First-principles data

crystal  space group  system  functional  result
tetragonal AgIn3As2S2  P-4m2  P = 4.5 GPa  DFT-PBEsol  computed band gap Eg 0.00 eV
rhombohedral CsAuF6  R-3  -  DFT-r2SCAN  computed smallest direct gap 2.945 eV
tetragonal Y3HfZn4  P4/mmm  -  DFT-PBEsol  ρ(300 K) 90.9 μΩ cm
La7GaO12  P1  -  DFT-r2SCAN  average high-frequency dielectric constant 4.354; directionally averaged long-wavelength refractive index 2.087